DFT results

BiCl3 (P-3), window: 120 400 / r²SCAN+D4 / position of the strongest Raman peak between 120 and 400 cm⁻¹ 253 cm^-1 / Raman scattering efficiency of the strongest peak in the 120–400 cm⁻¹ range 1975.8 10⁻⁹ per cm and steradian / total Raman scattering efficiency in the 120–400 cm⁻¹ range (excluding LO modes) 2915.9 10⁻⁹ per cm and steradian / integrated intensity of the strongest Raman peak between 120 and 400 cm⁻¹ relative to the whole spectrum 47 % / highest zone-centre vibrational wavenumber excluding the longitudinal-optical (LO) shift 282 cm^-1
WO2F2 (Cmcm), window: 120 400 / LDA / position of the strongest Raman peak between 120 and 400 cm⁻¹ 307 cm^-1 / Raman scattering efficiency of the strongest peak in the 120–400 cm⁻¹ range 1508.9 10⁻⁹ per cm and steradian / total Raman scattering efficiency in the 120–400 cm⁻¹ range (excluding LO modes) 3180.8 10⁻⁹ per cm and steradian / area fraction of the most intense Raman band in the 120–400 cm⁻¹ range among all bands above 50 cm⁻¹ (excluding longitudinal modes) 17 % / highest zone-centre vibrational wavenumber excluding the longitudinal-optical (LO) shift 794 cm^-1
BaCN2 (R3m) / r²SCAN (remark: with a line 90% as strong at 205 cm⁻¹) / position of the strongest Raman peak between 120 and 400 cm⁻¹ 137 cm^-1
barium aluminum sulfide (BaAl2S4) (I422), window: 120 400 / r²SCAN / position of the strongest Raman peak between 120 and 400 cm⁻¹ 369 cm^-1 / Raman scattering efficiency of the strongest peak in the 120–400 cm⁻¹ range 387.6 10⁻⁹ per cm and steradian / total Raman scattering efficiency in the 120–400 cm⁻¹ range (excluding LO modes) 685.0 10⁻⁹ per cm and steradian / area fraction of the most intense Raman band in the 120–400 cm⁻¹ range among all bands above 50 cm⁻¹ (excluding longitudinal modes) 54 % / highest zone-centre vibrational wavenumber excluding the longitudinal-optical (LO) shift 516 cm^-1
lead tin chloride (PbSn2Cl6) (P2_12_12_1), window: 120 400 / r²SCAN+rVV10 / position of the strongest Raman peak between 120 and 400 cm⁻¹ 166 cm^-1 / Raman scattering efficiency of the strongest peak in the 120–400 cm⁻¹ range 492.1 10⁻⁹ per cm and steradian / total Raman scattering efficiency in the 120–400 cm⁻¹ range (excluding LO modes) 1540.6 10⁻⁹ per cm and steradian / integrated intensity of the strongest Raman peak between 120 and 400 cm⁻¹ relative to the whole spectrum 21 % / highest zone-centre vibrational wavenumber excluding the longitudinal-optical (LO) shift 245 cm^-1
YTiO3Cl (C2/m), window: 120 400 / PBEsol / position of the strongest Raman peak between 120 and 400 cm⁻¹ 187 cm^-1 / Raman scattering efficiency of the strongest peak in the 120–400 cm⁻¹ range 220.4 10⁻⁹ per cm and steradian / total Raman scattering efficiency in the 120–400 cm⁻¹ range (excluding LO modes) 869.4 10⁻⁹ per cm and steradian / area fraction of the most intense Raman band in the 120–400 cm⁻¹ range among all bands above 50 cm⁻¹ (excluding longitudinal modes) 7 % / highest zone-centre vibrational wavenumber excluding the longitudinal-optical (LO) shift 751 cm^-1
Sr2(BN2)(N3) (R-3m), window: 120 400 / PBEsol / position of the strongest Raman peak between 120 and 400 cm⁻¹ 150 cm^-1 / Raman scattering efficiency of the strongest peak in the 120–400 cm⁻¹ range 710.6 10⁻⁹ per cm and steradian / total Raman scattering efficiency in the 120–400 cm⁻¹ range (excluding LO modes) 967.7 10⁻⁹ per cm and steradian / integrated intensity of the strongest Raman peak between 120 and 400 cm⁻¹ relative to the whole spectrum 33 % / highest zone-centre vibrational wavenumber excluding the longitudinal-optical (LO) shift 2166 cm^-1
Sb3AsO6 (P-1), window: 120 400 / r²SCAN+rVV10 / position of the strongest Raman peak between 120 and 400 cm⁻¹ 337 cm^-1 / Raman scattering efficiency of the strongest peak in the 120–400 cm⁻¹ range 787.6 10⁻⁹ per cm and steradian / total Raman scattering efficiency in the 120–400 cm⁻¹ range (excluding LO modes) 1475.9 10⁻⁹ per cm and steradian / integrated intensity of the strongest Raman peak between 120 and 400 cm⁻¹ relative to the whole spectrum 30 % / highest zone-centre vibrational wavenumber excluding the longitudinal-optical (LO) shift 841 cm^-1